DFT results

1. gaseous Ir(PF3)2, name: bis(trifluorophosphine)iridium: r²SCAN-D4//ωB97X-D3(BJ) (remark: not checked against measurements) IP_vert 8.18 eV, adiabatic ionization potential 7.54 eV, vertical EA 1.82 eV, adiabatic electron affinity (AEA) 2.73 eV, vertical electron detachment energy of the anion 3.31 eV
2. gaseous BFBr, name: bromofluoroboron: CCSD(T)//ωB97X-D3(BJ) (remark: not checked against measurements) IP_vert 9.17 eV, vertical EA 0.93 eV, adiabatic electron affinity (AEA) 1.72 eV, vertical electron detachment energy of the anion 3.10 eV
3. gaseous AlCl2(NEtMe), name: dichloro(ethylmethylamido)aluminium: r²SCAN-D4//ωB97X-D3(BJ) (remark: this method's mean absolute error is over its lab check's limit) IP_vert 8.51 eV
4. gaseous Fe(CO)4(NH3), name: amminetetracarbonyliron: B2GP-PLYP-D3(BJ)//ωB97X-D3(BJ) (remark: not checked against measurements; the double hybrid and the other functionals disagree) IP_vert 8.70 eV, adiabatic ionization potential 8.11 eV
5. gaseous GaF3(PMe3), name: trifluoro(trimethylphosphine)gallium: B2GP-PLYP-D3(BJ)//ωB97X-D3(BJ) (remark: not checked against measurements) IP_vert 10.69 eV, AIE (cation is a loosely bound fragment complex) 9.17 eV, electron affinity (adiabatic, anion in loosely held pieces) 0.40 eV, VDE (anion optimizes to a loose complex of fragments) 3.60 eV
6. gaseous Ga(SiH3)2, name: bis(silyl)gallium: CCSD(T)//ωB97X-D3(BJ) (remark: not checked against measurements) IP_vert 7.11 eV, adiabatic ionization potential 6.22 eV, vertical EA 1.22 eV, adiabatic electron affinity (AEA) 1.93 eV, vertical electron detachment energy of the anion 2.56 eV
7. gaseous CoBr, name: cobalt monobromide: CCSD(T)//ωB97X-D3(BJ) (remark: not checked against measurements; not a one-electron transition, so may not be a spectrum's first strong band) IP_vert 8.56 eV
8. gaseous AlH(PH3), name: hydrido(phosphine)aluminium: ωB97M-V//ωB97X-D3(BJ) (remark: not checked against measurements) IP_vert 7.42 eV, adiabatic ionization potential 7.04 eV, vertical EA 0.05 eV, adiabatic electron affinity (AEA) 0.14 eV, vertical electron detachment energy of the anion 0.29 eV